Computed values

Calculations on SrZnSb (P63/mmc) with r2SCAN yield a ρ of 5.500 g/cm³, a mean nearest-neighbor separation of 2.904 angstrom, a cell parameter a of 4.502 angstrom, a cell parameter along the c axis of 9.451 angstrom and a ⟨d_NN⟩ (Zn site, 3-fold coordination) of 2.599 angstrom.
Calculations on Cs₂HgPbS₄ (C2, No. 5) with r2SCAN yield a ρ of 4.957 g/cm³, a mean nearest-neighbor separation of 2.700 angstrom, a cell parameter a of 10.80 angstrom, a lattice constant b of 8.864 angstrom, a cell parameter along the c axis of 7.580 angstrom and a conventional-cell β of 132.2 deg.
With r2SCAN, we obtain for ordered In₀.₂Ga₀.₈Sb₀.₆As₀.₄ (R3m, No. 160) a ρ of 5.460 g/cm³, a mean nearest-neighbor separation of 2.579 angstrom, a cell parameter a of 4.270 angstrom, a cell parameter along the c axis of 52.51 angstrom and a ⟨d_NN⟩ (Sb site, 4-fold coordination) of 2.664 angstrom.
With r2SCAN, we obtain for AgAu₂Cu₂ (C2/m, No. 12) a ρ of 13.77 g/cm³, a mean nearest-neighbor separation of 2.642 angstrom, a cell parameter a of 8.385 angstrom, a lattice constant b of 4.068 angstrom, a cell parameter along the c axis of 5.817 angstrom and a conventional-cell β of 130.1 deg.
Calculations on ZrMo₃CN₃ (Amm2, No. 38) with r2SCAN yield a ρ of 8.414 g/cm³, a mean nearest-neighbor separation of 2.135 angstrom, a cell parameter a of 3.018 angstrom, a lattice constant b of 8.575 angstrom, a cell parameter along the c axis of 6.605 angstrom and a ⟨d_NN⟩ (Mo site, 6-fold coordination) of 2.203 angstrom.
With r2SCAN, we obtain for BaGeO (R-3m, No. 166) a ρ of 4.871 g/cm³, a mean nearest-neighbor separation of 2.486 angstrom, a cell parameter a of 4.205 angstrom, a cell parameter along the c axis of 30.19 angstrom and a ⟨d_NN⟩ (O site, 7-fold coordination) of 2.814 angstrom.
With r2SCAN, we obtain for In₂B₃As₄Sb (Cm, No. 8) a ρ of 5.782 g/cm³, a mean nearest-neighbor separation of 2.210 angstrom, a cell parameter a of 12.29 angstrom, a lattice constant b of 3.762 angstrom, a cell parameter along the c axis of 9.494 angstrom and a conventional-cell β of 116.6 deg.
Calculations on CaCdF₄ (P4/mmm, No. 123) with r2SCAN yield a ρ of 4.742 g/cm³, a mean nearest-neighbor separation of 2.349 angstrom, a Ca–neighbour distance averaged over the 8 closest atoms of 2.353 angstrom and a Cd–neighbour distance averaged over the 8 closest atoms of 2.349 angstrom.
Calculations on Na₂TeO₄ (I4/mmm, No. 139) with r2SCAN yield a ρ of 4.362 g/cm³, a mean nearest-neighbor separation of 1.988 angstrom, a cell parameter a of 3.884 angstrom, a cell parameter along the c axis of 11.99 angstrom and a ⟨d_NN⟩ (Na site, 9-fold coordination) of 2.679 angstrom. Experiment gives Na2TeO4 (orthorhombic, Pbcn) a density of 4.28 g/cm³ (measured density).
With r2SCAN, we obtain for Zn₂ZrO₄ (Imma, No. 74) a ρ of 5.730 g/cm³, a mean nearest-neighbor separation of 2.028 angstrom, a cell parameter a of 5.995 angstrom, a lattice constant b of 6.329 angstrom, a cell parameter along the c axis of 8.737 angstrom and an average first-shell bond length around the Zn site of 2.083 angstrom.
Calculations on In2AlGaB2Sb6 (P1) with r2SCAN yield a ρ of 5.571 g/cm³, a mean nearest-neighbor separation of 2.452 angstrom, a cell parameter a of 7.324 angstrom, a lattice constant b of 7.327 angstrom, a cell parameter along the c axis of 7.378 angstrom and an average first-shell bond length around the Sb site of 2.488 angstrom.
With r2SCAN, we obtain for LaZnSbN (R3m, No. 160) a ρ of 6.112 g/cm³, a mean nearest-neighbor separation of 2.224 angstrom, a cell parameter a of 4.028 angstrom, a cell parameter along the c axis of 19.72 angstrom and a ⟨d_NN⟩ (Sb site, 3-fold coordination) of 2.691 angstrom.